{"compound": "TbCl2F", "space_group": "C2/c, No. 15", "method": "DFT (r2SCAN)", "mean on-site force constant Φii of Tb [N/m]": 182, "mean on-site force constant Φii of Cl [N/m]": 75, "mean on-site force constant Φii of F [N/m]": 102}
{"compound": "SrZnNiF6", "space_group": "P-31c", "method": "r²SCAN+U", "mean on-site force constant Φii of Sr [N/m]": 121, "mean on-site force constant Φii of Zn [N/m]": 186, "mean on-site force constant Φii of Ni [N/m]": 247, "mean on-site force constant Φii of F [N/m]": 103}
{"compound": "AgZnGaF6", "space_group": "P-31c, No. 163", "method": "DFT (r2SCAN)", "mean on-site force constant Φii of Ag [N/m]": 51, "mean on-site force constant Φii of Zn [N/m]": 181, "mean on-site force constant Φii of Ga [N/m]": 366, "mean on-site force constant Φii of F [N/m]": 124}
{"compound": "Cr2ZrO8", "space_group": "Pmn2_1, No. 31", "method": "DFT (r2SCAN)", "mean on-site force constant Φii of Cr [N/m]": 994, "mean on-site force constant Φii of Zr [N/m]": 305, "mean on-site force constant Φii of O [N/m]": 269}
{"compound": "CsNaTe", "space_group": "P4/nmm, No. 129", "method": "r²SCAN+rVV10", "mean on-site force constant Φii of Cs [N/m]": 23, "mean on-site force constant Φii of Na [N/m]": 32, "mean on-site force constant Φii of Te [N/m]": 46}
{"compound": "huebnerite manganese(II) tungstate", "method": "r²SCAN+U", "mean on-site force constant Φii of Mn [N/m]": 132, "mean on-site force constant Φii of W [N/m]": 741, "mean on-site force constant Φii of O [N/m]": 250}
{"compound": "magnesium tetraboride", "space_group": "Pnma, No. 62", "method": "DFT (r2SCAN)", "mean on-site force constant Φii of Mg [N/m]": 96, "mean on-site force constant Φii of B [N/m]": 331}
{"compound": "LiAl(PO4)(OH)", "space_group": "P-1", "method": "DFT (r2SCAN)", "mean on-site force constant Φii of Li [N/m]": 64, "mean on-site force constant Φii of Al [N/m]": 323, "mean on-site force constant Φii of H [N/m]": 274, "mean on-site force constant Φii of P [N/m]": 1060, "mean on-site force constant Φii of O [N/m]": 390}
{"compound": "TiFeAl2", "space_group": "F-43m", "method": "DFT (r2SCAN)", "mean on-site force constant Φii of Ti [N/m]": 196, "mean on-site force constant Φii of Fe [N/m]": 116, "mean on-site force constant Φii of Al [N/m]": 157}
{"compound": "SrIn2Se2S2", "space_group": "Cccm, No. 66", "method": "r²SCAN+rVV10", "mean on-site force constant Φii of Sr [N/m]": 59, "mean on-site force constant Φii of In [N/m]": 153, "mean on-site force constant Φii of Se [N/m]": 109, "mean on-site force constant Φii of S [N/m]": 111}
{"compound": "Y2Cu2O2SeS", "space_group": "P4mm, No. 99", "method": "DFT (r2SCAN)", "mean on-site force constant Φii of Y [N/m]": 202, "mean on-site force constant Φii of Cu [N/m]": 39, "mean on-site force constant Φii of O [N/m]": 196, "mean on-site force constant Φii of Se [N/m]": 97, "mean on-site force constant Φii of S [N/m]": 107}
{"compound": "Ti2GeC MAX phase", "space_group": "P6_3/mmc, No. 194", "method": "DFT (r2SCAN)", "mean on-site force constant Φii of Ti [N/m]": 246, "mean on-site force constant Φii of Ge [N/m]": 107, "mean on-site force constant Φii of C [N/m]": 259}